Calculated properties

## the gas-phase ligand exchange TaH3F2 + AlH3 → TaH4F + AlH2F
PW6B95-D3(BJ)//ωB97X-D3(BJ) results
remark: not checked against measurements
heat of reaction ΔH at 298 K: 45.0 kJ/mol

## gas-phase ligand exchange Ni(acac)2 + AlH(CH3)2 → NiH(acac) + Al(acac)(CH3)2, acac: acetylacetonate
PBE0-D3(BJ)//ωB97X-D3(BJ) results
remark: not checked against measurements; a ground state's spin is unsure
heat of reaction ΔH at 298 K: -86.9 kJ/mol

## the gas-phase protolysis SiHCl2I + HI → SiCl2I2 + H2
r2SCAN-D4//ωB97X-D3(BJ) results
heat of reaction ΔH at 298 K: -60.8 kJ/mol

## exchange reaction ScHCl$_2$(g) + AlH$_3$(g) → ScH$_2$Cl(g) + AlH$_2$Cl(g)
PBE0-D3(BJ)//ωB97X-D3(BJ) results
remark: not checked against measurements
heat of reaction ΔH at 298 K: 65.9 kJ/mol

## the gas-phase protolysis ScBr2I + HI → ScBrI2 + HBr
r2SCAN-D4//ωB97X-D3(BJ) results
remark: the same calculation in ωB97M-V missed its lab check on transition metals' reaction enthalpies
heat of reaction ΔH at 298 K: 11.9 kJ/mol

## gas-phase abstraction Ni(EtCp)2 + CH3 → Ni(cyclo[C(CHCH3)CHCHCHCH])(EtCp) + CH4
PBE0-D3(BJ)//ωB97X-D3(BJ) results
remark: the same calculation in ωB97M-V missed its lab check on transition metals' reaction enthalpies
heat of reaction ΔH at 298 K: -93.3 kJ/mol

## the gas-phase ligand exchange Mo((CH3)3CN)2(N(CH3)2)2 + Al(CH3)3 → Mo((CH3)3CN)2(N(CH3)2)(CH3) + Al(N(CH3)2)(CH3)2
r2SCAN-D4//ωB97X-D3(BJ) results
remark: not checked against measurements
heat of reaction ΔH at 298 K: -21.0 kJ/mol

## gas-phase proton-transfer reaction AlCl3 + PH3 → Al(PH2)Cl2 + HCl
r2SCAN-D4//ωB97X-D3(BJ) results
heat of reaction ΔH at 298 K: 99.6 kJ/mol

## gas-phase abstraction W((CH3)3CN)2(N(CH3)2)2 + H → W((CH3)3CN)2(CH3NCH2)(N(CH3)2) + H2
PW6B95-D3(BJ)//ωB97X-D3(BJ) results
remark: the same calculation in ωB97M-V missed its lab check on transition metals' reaction enthalpies
heat of reaction ΔH at 298 K: -63.7 kJ/mol

## exchange reaction W(CH$_3$)$_2$F$_4$(g) + Al(CH$_3$)$_3$(g) → W(CH$_3$)$_3$F$_3$(g) + Al(CH$_3$)$_2$F(g)
CCSD(T)//ωB97X-D3(BJ) results
remark: not checked against measurements
heat of reaction ΔH at 298 K: -59.4 kJ/mol

## gas-phase proton-transfer reaction IrClF5 + HCl → IrCl2F4 + HF
PW6B95-D3(BJ)//ωB97X-D3(BJ) results
remark: the same calculation in ωB97M-V missed its lab check on transition metals' reaction enthalpies; strong spin-orbit coupling is left out
heat of reaction ΔH at 298 K: -38.9 kJ/mol

## protonolysis reaction SiCl(NH$_2$)$_3$(g) + NH$_3$(g) → Si(NH$_2$)$_4$(g) + HCl(g)
PW6B95-D3(BJ)//ωB97X-D3(BJ) results
heat of reaction ΔH at 298 K: 43.7 kJ/mol